{"compound": "hexagonal Ca5P3H", "space_group": "P6_3/mcm", "method": "the Wannier-Mott model (on r²SCAN's masses and permittivity)", "radius of the exciton by the Wannier-Mott model [Å]": 24.7, "binding energy of the exciton by the Wannier-Mott model [eV]": 0.037}
{"compound": "2H-NbLiSe2", "method": "the Wannier-Mott model (on r²SCAN's masses and permittivity)", "radius of the exciton by the Wannier-Mott model [Å]": 15.7, "binding energy of the exciton by the Wannier-Mott model [eV]": 0.039}
{"compound": "orthorhombic bismuth bromide (BiBr3)", "space_group": "Cmcm", "method": "the Wannier-Mott model (on r²SCAN's masses and permittivity)", "radius of the exciton by the Wannier-Mott model [Å]": 10.6, "binding energy of the exciton by the Wannier-Mott model [eV]": 0.108}
{"compound": "MgMo3SeS3", "space_group": "P1", "method": "the Wannier-Mott model (on r²SCAN's masses and permittivity)", "radius of the exciton by the Wannier-Mott model [Å]": 10.0, "binding energy of the exciton by the Wannier-Mott model [eV]": 0.063}
{"compound": "I-copper tungsten selenide", "method": "the Wannier-Mott model (on r²SCAN's masses and permittivity)", "radius of the exciton by the Wannier-Mott model [Å]": 6.4, "binding energy of the exciton by the Wannier-Mott model [eV]": 0.172}
{"compound": "chalcopyrite lithium indium telluride", "method": "the Wannier-Mott model (on r²SCAN's masses and permittivity)", "radius of the exciton by the Wannier-Mott model [Å]": 21.8, "binding energy of the exciton by the Wannier-Mott model [eV]": 0.052}
{"compound": "monoclinic CdSbS2Br", "space_group": "C2/m", "method": "the Wannier-Mott model (on r²SCAN's masses and permittivity)", "radius of the exciton by the Wannier-Mott model [Å]": 11.0, "binding energy of the exciton by the Wannier-Mott model [eV]": 0.088}